{"formula": "SiOCH, modeled as methylated amorphous SiO2 with 2.8 Si-CH3 and 1.4 OH per nm²", "case": "full inhibitor layer of FC6H4NH2 (bound by FC6H4NH2 → C6H5NF* + H*, opening a bond of the surface), 1.45 nm² cell, 3.4 molecules per nm²", "xc": "optB88-vdW//r²SCAN+rVV10", "remark": "r2SCAN+rVV10 missed its lab check on layers' densities and losses; one patch of a glass that a learned potential made; the slab may have a lower form; this layer may not form", "average ΔE of reaction per molecule [eV]": -0.68, "adsorption reaction energy of the weakest-bound molecule in the layer (negative = exothermic) [eV]": -0.54}
{"formula": "amorphous HfO2 with 6.7 OH per nm²", "case": "full inhibitor layer of butyl(dimethylamino)dimethylsilane (bound by SiMe2(nBu)(NMe2) + H* → SiC6H15* + C2H7N), 1.19 nm² cell, 2.5 molecules per nm²", "xc": "r²SCAN+rVV10", "remark": "this method missed its lab check on layers' densities and losses; one patch of a glass that a learned potential made", "average ΔE of reaction per molecule [eV]": -1.18, "adsorption reaction energy of the weakest-bound molecule in the layer (negative = exothermic) [eV]": -0.97}